With HSE06+D3(BJ), we obtain for neutral antisite Se on the S sublattice (site 1 of 3) in S$_{3}$Se$_{5}$TaW$_{3}$ (space group Pm) (pure-element reservoirs, 24-atom supercell) (remark: doubtful: it includes the strain energy of another functional's geometry) a ΔE$_{f}$ of 0.5 eV.
With r²SCAN, we obtain for a neutral Cu monovacancy (site 1 of 2) in AgCu$_{4}$F$_{8}$ (space group C2/m) (pure-element reservoirs, 26-atom supercell) (remark: doubtful) a ΔE$_{f}$ of 0.5 eV.
With WC, we obtain for a neutral Ru monovacancy in Cr$_{2}$Ru (space group Fd$\bar{3}$m) (Cr-rich environment, 24 atoms per supercell) (remark: doubtful: it includes the strain energy of another functional's geometry) a ΔE$_{f}$ of 4.2 eV.
Calculations on a neutral Cl vacancy (site 1 of 2) in Ag2PbSnCl6 (space group R3) (30-atom cell, from the pure elements) with r²SCAN yield a ΔE$_{f}$ of 3.1 eV.
With r2SCAN+rVV10, we obtain for a neutral Ni monovacancy (5-fold site) in CuNi$_{3}$Sb$_{4}$Sr$_{2}$ (space group P$\bar{4}$m2) (pure-element reservoirs, 30-atom supercell) (remark: doubtful: it includes the strain energy of another functional's geometry) a ΔE$_{f}$ of 0.5 eV.
Calculations on a neutral Au monovacancy (5-fold site) in Au$_{3}$Ga$_{4}$IrLa$_{2}$ (space group P$\bar{4}$m2) (pure-element reservoirs, 30-atom supercell) with r2SCAN+rVV10 yield a ΔE$_{f}$ of 1.9 eV.
With optB88-vdW, we obtain for a neutral O monovacancy (site 3 of 5) in Ca$_{2}$MnO$_{7}$V (space group Cm) (pure-element reservoirs, 33-atom supercell) (remark: doubtful: it includes the strain energy of another functional's geometry) a ΔE$_{f}$ of 2.9 eV.
Calculations on a neutral Ca vacancy in CaIr2Ge2 (space group I4/mmm) (25-atom cell, from the pure elements) with GGA-PBEsol yield a ΔE$_{f}$ of 3.4 eV.
Calculations on a neutral Te vacancy in HgGa2Se3Te (space group P1) (35-atom cell, from the pure elements) with HSE yield a ΔE$_{f}$ of 1.8 eV.
Calculations on neutral antisite Ru on the Ti sublattice in Al$_{2}$IrRu$_{3}$Ti$_{2}$ (space group P4/mmm) (pure-element reservoirs, 32-atom supercell) with MS1 (remark: doubtful: it includes the strain energy of another functional's geometry) yield a ΔE$_{f}$ of 2.8 eV.
Calculations on a neutral Br interstitial in TlGeSbBr6 (space group P312) (27-atom cell, from the pure elements) with PBEsol+D3 (remark: doubtful: it includes the strain energy of another functional's geometry) yield a ΔE$_{f}$ of 0.2 eV.
With PET-OMAD-S (machine-learned potential), we obtain for a neutral native Cs interstitial in AuCs$_{2}$O$_{4}$Pd (space group Amm2) (pure-element reservoirs, 32-atom supercell) a ΔE$_{f}$ of -2.1 eV.
With GGA-PBEsol, we obtain for neutral antisite Sr on the Ca sublattice in Ca$_{2}$Sb$_{3}$Sr$_{3}$ (space group P6$_{3}$/mcm) (pure-element reservoirs, 32-atom supercell) a ΔE$_{f}$ of 0.0 eV.
With GGA-PBEsol, we obtain for a neutral La monovacancy in CdCsLaTe$_{3}$ (space group Cmcm) (pure-element reservoirs, 36-atom supercell) a ΔE$_{f}$ of 6.5 eV.
Calculations on a neutral B monovacancy in B$_{6}$Nb$_{2}$Sc (space group P$\bar{3}$1m) (pure-element reservoirs, 54-atom supercell) with GGA-PBEsol yield a ΔE$_{f}$ of 1.9 eV.
With r²SCAN, we obtain for neutral antisite Cu on the Pt sublattice in CuGaPt$_{2}$ (space group I4/mmm) (pure-element reservoirs, 32-atom supercell) a ΔE$_{f}$ of 0.7 eV.
Calculations on a neutral Ir monovacancy in Hf$_{2}$IrTa (space group P4/mmm) (pure-element reservoirs, 32-atom supercell) with GGA-PBEsol yield a ΔE$_{f}$ of 2.3 eV.
With PET-OMat-S (machine-learned potential), we obtain for a neutral Zn monovacancy in Ni$_{2}$Se$_{4}$Zn (space group I4$_{1}$/amd) (pure-element reservoirs, 28-atom supercell) a ΔE$_{f}$ of 0.9 eV.
Calculations on a neutral O monovacancy (site 2 of 4) in Cs$_{2}$Li$_{2}$O$_{4}$Ti (space group P$\bar{1}$) (pure-element reservoirs, 36-atom supercell) with r²SCAN yield a ΔE$_{f}$ of 6.2 eV.
Calculations on a neutral O vacancy (site 1 of 2) in monoclinic BaCO3 (space group P21/m) (40-atom cell, from the pure elements) with vdW-DF2 (remark: doubtful: it includes the strain energy of another functional's geometry) yield a ΔE$_{f}$ of 4.5 eV.
Calculations on a neutral Sn-on-Se antisite (site 3 of 3) in Pb5SnS3Se3 (space group Pm) (24-atom cell, from the pure elements) with HSE (remark: doubtful: it includes the strain energy of another functional's geometry) yield a ΔE$_{f}$ of 2.5 eV.
With r²SCAN, we obtain for a neutral Sr monovacancy (10-fold site) in Cr$_{2}$O$_{8}$Sr$_{3}$ (space group C2) (pure-element reservoirs, 26-atom supercell) (remark: doubtful) a ΔE$_{f}$ of 5.3 eV.
Calculations on a neutral Se monovacancy in ordered Zn$_{0.25}$Cd$_{0.75}$Se (space group P$\bar{4}$3m) (pure-element reservoirs, 32-atom supercell) with vdW-DF-cx (remark: doubtful: it includes the strain energy of another functional's geometry) yield a ΔE$_{f}$ of 2.6 eV.
Calculations on neutral antisite Se on the Pb sublattice (next to 4 Se and 2 Te) in ordered PbSe$_{0.75}$Te$_{0.25}$ (space group Cmmm) (pure-element reservoirs, 32-atom supercell) with r²SCAN yield a ΔE$_{f}$ of 2.2 eV.
Calculations on neutral antisite Ni on the Nb sublattice (site 2 of 2) in Nb$_{3}$Ni$_{5}$Sb$_{5}$ (space group C2) (pure-element reservoirs, 26-atom supercell) with DFT-LDA (remark: doubtful: it includes the strain energy of another functional's geometry) yield a ΔE$_{f}$ of 2.8 eV.
With GGA-PBEsol, we obtain for neutral antisite Ga on the P sublattice (next to 4 Al) in Al$_{3}$Ga$_{2}$P$_{3}$Sb$_{2}$ (space group Imm2) (pure-element reservoirs, 30-atom supercell) (remark: doubtful: it relaxed to a cell whose proportions differ from the given one's by over 8%) a ΔE$_{f}$ of 2.6 eV.
With OFR2, we obtain for a neutral native Ta interstitial in HfS$_{6}$TaZr (space group P312) (pure-element reservoirs, 27-atom supercell) (remark: doubtful: it includes the strain energy of another functional's geometry) a ΔE$_{f}$ of -0.4 eV.
With optB88-vdW, we obtain for a neutral Se-on-Te antisite in Al2TeSe4 (space group I4/m) (28-atom cell, from the pure elements) a ΔE$_{f}$ of 0.3 eV.
Calculations on a neutral Ta monovacancy (15-fold site) in Ga$_{2}$NTa$_{4}$ (space group Pbam) (pure-element reservoirs, 28-atom supercell) with r²SCAN yield a ΔE$_{f}$ of 2.5 eV.
Calculations on neutral antisite In on the Ga sublattice (site 2 of 2) in As$_{2}$Ga$_{3}$InSb$_{2}$ (space group Cmm2) (pure-element reservoirs, 32-atom supercell) with GGA-PBEsol yield a ΔE$_{f}$ of 0.2 eV.
With r²SCAN, we obtain for a neutral native Mn interstitial in Br$_{6}$Cs$_{2}$MnSr (space group P$\bar{3}$m1) (pure-element reservoirs, 30-atom supercell) a ΔE$_{f}$ of 2.7 eV.
With r²SCAN, we obtain for a neutral Mo monovacancy in LiMo$_{3}$O$_{8}$Y (space group P3m1) (pure-element reservoirs, 26-atom supercell) a ΔE$_{f}$ of 4.3 eV.